DFT results

- a-InGaZnO₄, O atom (bonded to 2 Ga and 1 Zn; 2.92 Å from the defect) at interstitial H (charge -1; as H on metal; nearest metals Zn at 1.6 Å, In at 2.0 Å, Zn at 2.5 Å, Zn at 2.5 Å and Ga at 3.0 Å): HSE06 on r2SCAN geometries (remark: such values missed their lab check; a learned potential made the glass; usually not the lowest form at this charge) ¹⁷O C_Q 5.63 MHz